Computed values

Task: estimate the PBEsol result for Pt replacing Ti (Pt_{Ti}) in Heusler TiCo2Al (Fm-3m) (on 1 of 8 sublattice sites).
Answer: energy of substitution 1.51 eV

Q: What does HISS+SOC give for a neutral Te vacancy (site 4 of 7) in CdZn6Te7 (R3m) (42-atom cell)?
A: The theoretical largest gap near E_F is 1.860 eV and the theoretical energy of the lowest unoccupied state relative to the highest occupied state is 1.860 eV.

Q: What does PBEsol give for Ag replacing Cu (Ag_{Cu}) (8-fold site) in Cu3 Ga2 Y1 (Cmmm) (on 1 of 18 sublattice sites)?
A: The energy of substitution is 0.41 eV.

Q: What does PBEsol give for Be substituting for Cr (12-fold site) in Cr (Pm-3n) (1 in 32)?
A: The energy of substitution is -0.02 eV.

Q: What does HSEsol give for a neutral vacancy on the Nb sublattice (v_{Nb}) (next to 12 Nb and 2 V) in Nb7 V1 (I4/mmm) (32-atom simulation cell)?
A: The mean density of states in a window of roughly ±0.4 eV centred on E_F is 1.147 states/eV per atom.

Q: What does PBEsol+DMFT give for Pt1 Se3 Te1 Ti1 (Cm)?
A: The highest long-lived on-site d-electron moment in the paramagnetic (PM) phase is 0.000 μB, the largest instantaneous d-shell magnetic moment is 1.516 μB and the effective mass enhancement is 1.036.

Q: What does HSE06+D3(BJ) give for P replacing S (P_{S}) (site 1 of 3) in ordered In0.625Ga0.375Se0.625S0.375 (P3m1) (on 1 of 9 sublattice sites) (remark: doubtful)?
A: The net spin magnetisation per cell is 1 μB.

Q: What does PET-OMAD-S+D3(BJ) (machine-learned potential) give for a 2D slab of ordered Hf0.75Zr0.25S2 (R-3m) (layer count 1)?
A: The cleavage energy E_cl is 0.59 J m⁻².

Q: What does HISS give for Ag replacing In (Ag_{In}) in In1 Rh7 (Fm-3m) (on 1 of 4 sublattice sites)?
A: The mean density of states in a window of roughly ±0.4 eV centred on E_F is 0.658 states/eV per atom.

Task: estimate the BLYP result for tetragonal Sr2FeReO6(100) surface (5.5 Å thick).
Answer: magnetic moment 0.31 μB/atom

Task: estimate the r2SCAN result for Br replacing I (Br_{I}) in a sheet of Ca1 I1 Te1 Tl1 (on 1 of 9 sublattice sites) (remark: doubtful).
Answer: electron affinity 3.44 eV

Q: What does r2SCAN give for K substituting for W in WAlO4 (Cmmm) (1 in 4)?
A: The energy of substitution is 4.86 eV.